Crystal; Space group; System; Theory; Result
tetragonal TaNiGe; P4/nmm; -; MS-PBEl; density of states within about 0.2 eV of the Fermi level 0.788 states/eV per atom
tetragonal Fe2WCSn; P4/mmm; on the lattice of Fe2CrCSn; LDA; "density of states within about 0.2 eV of the Fermi level 0.731 states/eV per atom; spin polarisation near the Fermi level -35.26 %; largest spin moment on one atom 1.628 μB"
trigonal MnFe2Co4Pt2; P3m1; -; HSE06; "density of states within about 0.2 eV of the Fermi level 0.324 states/eV per atom; spin polarisation near the Fermi level -23.40 %; largest spin moment on one atom 3.668 μB"
rhombohedral CrNi3S6; R-3; on the lattice of CrMn3S6; N12; "density of states within about 0.2 eV of the Fermi level 0.734 states/eV per atom; spin polarisation near the Fermi level 7.07 %; largest spin moment on one atom 1.814 μB"
rhombohedral Co3Sn2AgIn2; R3m; -; PBEsol; "density of states within about 0.2 eV of the Fermi level 0.532 states/eV per atom; spin polarisation near the Fermi level 15.04 %; largest spin moment on one atom 0.553 μB"
orthorhombic VMo5; Cmmm; -; HSE06; "density of states within about 0.2 eV of the Fermi level 0.429 states/eV per atom; shear modulus (Hill average) 134.4 GPa; Young's modulus (Hill average) 346.8 GPa; Poisson's ratio (Hill average) 0.291; longitudinal speed of sound in a polycrystal 6.818 km/s; transverse speed of sound in a polycrystal 3.704 km/s"
monoclinic ordered Ge1.5Si1.5C; Pm; +1.5% biaxial strain in the (001) plane; PBEsol; "density of states within about 0.2 eV of the Fermi level 0.196 states/eV per atom; energy relative to the unstrained cell 3.668 meV/atom; mean in-plane stress, positive in tension 2.617 GPa"
cubic MnAg2Sn; Fm-3m; -; AM05; "density of states within about 0.2 eV of the Fermi level 0.328 states/eV per atom; mean Fermi velocity 7.169 10⁵ m/s; spin polarisation near the Fermi level -35.49 %; largest spin moment on one atom 4.144 μB"